Computed values

| compound | symmetry | functional | result |
|---|---|---|---|
| NiRh5Zn6 | Immm | r²SCAN | nearest neighbours (Ni–Zn) 2.54 Å; nearest neighbours (Rh–Zn) 2.54 Å |
| C30H36Br2N2O4 | P-1 | r2SCAN+rVV10 | energy above hull 159 meV/atom; cohesive energy 4.78 eV/atom; density 1.60 g/cm³ |